compound; case; theory; remark; result
gas-phase dissociative electron attachment e⁻ + CrCp(CO)(NO) → Cr(CO)(NO)⁻ + Cp; -; r2SCAN-D4//ωB97X-D3(BJ); "not checked against measurements; a ground state's spin is unsure"; thermodynamic threshold (T = 0 K) 2.88 eV
amorphous In-Ga oxide (In:Ga = 1:5); "O atom (bonded to 1 In and 2 Ga; 2.70 Å from the defect) at interstitial H (charge -1; as a hydroxyl; nearest metals Ga at 2.6 Å, In at 2.7 Å, Ga at 2.8 Å, Ga at 3.1 Å and Ga at 3.2 Å)"; LAK on r2SCAN geometries; "such values missed their lab check; a learned potential made the glass; metals trap two of the electrons, and in HSE06 such forms are almost never as stable as charge +1; includes a lasting rearrangement of the glass"; oxygen-17 quadrupolar coupling C_Q 5.11 MHz